Formula	Space group	System	Method	Remark	Result
Hf$_3$PtSe$_8$	P-3m1	-1.6% biaxial strain in the (0001) plane	HSEsol+SOC	-	calculated energy gap 0.60 eV
Mo$_2$PtB$_2$	Immm	on the lattice of Mo2CoB2	optPBE-vdW	-	mean density of states in a window of roughly ±0.2 eV centred on E$_F$ 0.379 states/eV per atom
ordered AlAs$_{0.2}$Sb$_{0.8}$	R3m	+2% uniaxial strain along [1-100]	PBEsol	-	lowest zone-center optical phonon frequency (negative if imaginary) 37.01 1/cm
BeAg₂SnTe₄	I-42m	-	PBEsol	-	B$_0$ 49 GPa
ordered Mg$_{0.5}$Cd$_{0.5}$In$_2$O$_4$	F-43m	-	HISS	-	calculated energy gap 3.94 eV
ordered Nb$_{0.25}$Ta$_{0.75}$	Immm	at 8 GPa	r2SCAN+SOC	-	mean density of states in a window of roughly ±0.2 eV centred on E$_F$ 1.231 states/eV per atom; Fermi velocity averaged over the Fermi surface 4.619 10⁵ m/s
TiAg$_2$	P6/mmm	-	PET-OMat-S (machine-learned potential)	without LO-TO splitting	highest Γ-point phonon frequency 187 1/cm
Ca$_3$Mg$_3$La$_4$	P2/m	-	PBEsol	doubtful: the cells may differ in a second way, such as a distortion that only some of them made, so their differences needn't come from the stated change	ρ 3.875 g cm⁻³; average nearest-neighbor distance ⟨d$_{NN}$⟩ 3.388 angstrom; avg. distance from Ca to its 12 NNs 3.609 angstrom; avg. distance from Mg to its 12 NNs 3.575 angstrom
MgZnCdSe$_2$Te	Cm	-	PET-OMAD-S (machine-learned potential)	-	transverse acoustic velocity v$_T$ in polycrystalline form 1.842 km/s; Debye temperature Θ$_D$ from the average sound velocity 204.0 K
BiGaO$_3$	Cm	-	r²SCAN	-	lowest zone-center optical phonon frequency (negative if imaginary) 89.31 1/cm; average ε$_∞$ 5.074; isotropically averaged refractive index n(λ → ∞) 2.252
TaRu4Al3	Pmmm	-	r²SCAN	-	mean atomic volume 13.9 Å3/atom
CuAg$_2$C$_3$N$_3$Se$_3$	Cm	-	r2SCAN+D4	doubtful: it includes the strain energy of another functional's geometry	formation enthalpy 0.30 eV/atom
Mo$_2$GaC	P-6m2	-	PET-OMAD-S (machine-learned potential)	-	mean atomic volume 12.8 Å3/atom
LaIr	P63/mmc	-	PBEsol	-	mean density of states in a window of roughly ±0.2 eV centred on E$_F$ 0.351 states/eV per atom; Fermi velocity averaged over the Fermi surface 4.987 10⁵ m/s; isotropically averaged Drude plasma energy 3.418 eV; ħω_p,ab 3.313 eV; Drude plasma frequency for light polarized along c 3.618 eV; bulk resistivity × MFP, directional mean 25.34 10⁻¹⁶ Ω m²
SrHgF$_4$	P4/mmm	-	AK13	-	median energy of optical transitions 12.81 eV
AuPdSb	P213	-	PET-OMat-S (machine-learned potential)	without LO-TO splitting	highest Γ-point phonon frequency 173 1/cm